Simulation summary

compound & space group & system & method & result & observed \\
\hline
W2ZrMoS8 & P3m1 & - & rVV10 & shear modulus (VRH average) 28.07 GPa; polycrystalline Young's modulus (Hill) 71.85 GPa; elastic constant C11 181.5 GPa; elastic constant C12 62.63 GPa; elastic constant C13 11.42 GPa; elastic constant C33 55.98 GPa & - \\
LaRhAl5 & P4/mmm & - & r2SCAN+SOC & D(E) averaged from about 0.2 eV below to about 0.2 eV above E_F 0.237 states/eV per atom & - \\
rhombohedral barium titanate & - & at 4 GPa & GW (G0W0 from PBE) & calculated smallest valence-to-conduction band gap at the same k-point 3.721 eV & BaTiO3 (P4mm) at ambient pressure: smallest direct gap = 3.05 eV (298 K, optical absorption) \\
BaAg2SiSe4 & I-42m & - & AM05 & calculated energy gap 0.21 eV & band gap = 1.83 eV (tetragonal) \\